{"formula": "trigonal zirconium molybdenum vanadium nitride ZrMo3V2N6", "sg": "P3m1", "xc": "PET-OMat-S (machine-learned potential)", "enthalpy of formation [eV/atom]": -0.80}